Calculated properties

Al7 Cu1 (space group Cm), In on the Al site (next to 8 Al and 4 Cu), site fraction 1/42 by r²SCAN+SOC (remark: doubtful: it includes the strain energy of another functional's geometry) -> substitution energy E_sub 0.7 eV
Ge1 Ir1 Ta1 (space group F-43m), Co on the Ir site, site fraction 1/8 by DFT-LDA (remark: doubtful: it includes the strain energy of another functional's geometry) -> substitution energy E_sub 0.3 eV
Al1 La1 Zn1 (space group P4/nmm), In on the Al site, site fraction 1/8 by GGA-PBEsol -> substitution energy E_sub 0.1 eV
TaW6Mo (space group P4/mmm), Hf substituting for Ta, 1 in 4 by r²SCAN -> substitution energy E_sub 0.4 eV
Al1 Pd1 Pt2 (space group P4/mbm), Ir on the Pt site, site fraction 1/16 by r²SCAN (remark: doubtful: it includes the strain energy of another functional's geometry) -> substitution energy E_sub 0.5 eV
Cd1 O2 Zn1 (space group Cm), In on the Cd site (site 4 of 4), site fraction 1/8 by PET-OMAD-S (machine-learned potential) -> substitution energy E_sub -0.9 eV
C3 Mg2 (space group C2/m), Sb on the Mg site, site fraction 1/24 by GGA-PBEsol -> substitution energy E_sub 4.1 eV
In1 Mg2 N4 Sb1 (space group Pmn2_1), Bi on the Sb site, site fraction 1/4 by HSE (remark: doubtful: it includes the strain energy of another functional's geometry) -> substitution energy E_sub 2.1 eV
La2 P2 Pd5 (space group P4/mmm), S on the P site, site fraction 1/8 by PET-OMAD-S (machine-learned potential) -> substitution energy E_sub 0.2 eV
infinite-layer CaCuO2, Fe on the Ca site, site fraction 1/8 by r²SCAN -> substitution energy E_sub 4.6 eV
α-MoB2, Zn on the Mo site, site fraction 1/8 by PBEsol+D3(BJ) -> substitution energy E_sub 2.0 eV
Y2Ir2O7 (space group Fd-3m), F substituting for O (next to 2 Ir), 1 in 28 by GGA-PBEsol -> substitution energy E_sub -0.2 eV
4H-NbSe2, W on the Nb site (site 3 of 3), site fraction 1/12 by r²SCAN+D3(BJ) -> substitution energy E_sub 1.2 eV
Cd1 Cl6 Rb2 Sn1 (space group R-3), Ca on the Rb site, site fraction 1/8 by r²SCAN (remark: doubtful) -> substitution energy E_sub 0.0 eV
CdZn4S2Se3 (space group Imm2), I substituting for S (next to 4 Zn), 1 in 6 by SevenNet-l3i5 (machine-learned potential) -> substitution energy E_sub 0.6 eV
NaCl-type GaTe, P on the Te site, site fraction 1/16 by r²SCAN -> substitution energy E_sub 0.6 eV